First-principles data

Calculations on an orthorhombic Th₂Al₃Si₄(1 0 1) slab in Cmce, #64 with r²SCAN yield a work function of 3.80 eV.
Calculations on hexagonal Zn₂Zr₃O₈ in P6₃mc, #186 with r²SCAN yield a net magnetic moment of 0.00 μB per atom.